Simulation summary

According to r²SCAN+rVV10, orthorhombic TaB (010) grown on hexagonal Tc (0001), lattice match 4 has a W_sep of 5.34 J/m2 and a minimum interfacial distance of 2.57 Å.
At the r²SCAN+rVV10 level, I41/a ZrGeO4(112) on Fm-3m SnTe(110), fit 2 shows a W_sep of 0.896 J/m2, a minimum interfacial distance of 2.12 Å and an interface dipole potential of 0.537 eV.